Simulation summary

- trigonal W2NbReS8 (space group No. 156): PBEsol net magnetic moment μ 0.03 μB per atom
- orthorhombic Al2ZrO5 (space group No. 63), +3% biaxial strain in the (001) plane: LAK conduction-band effective mass 1.46 m0